| crystal | functional | E − E_initial [eV] |
|---|---|---|
| Si: silicon with 1 N and 2 O added, and 2 Si removed, in charge state −1, structure 30a18e | r²SCAN | -0.51 |